Calculated properties

crystal, space group, case, theory, mean electron effective mass [electron masses]
TaNb2AsO10, No. 6, at 12 GPa, r²SCAN, 0.71